{"formula": "RaPo", "sg": "Fm-3m", "xc": "r²SCAN+rVV10", "heat of formation [eV atom⁻¹]": -1.75}
{"formula": "Rh3LaO6", "sg": "Cmmm, orthorhombic", "xc": "r2SCAN meta-GGA", "heat of formation [eV atom⁻¹]": -1.57}
{"formula": "AlBe2PN4", "sg": "I-42m, tetragonal", "xc": "HSE06 hybrid DFT", "heat of formation [eV atom⁻¹]": -1.21}
{"formula": "La2NbIr3Be12", "sg": "P6/mmm", "xc": "r2SCAN meta-GGA", "heat of formation [eV atom⁻¹]": -0.41}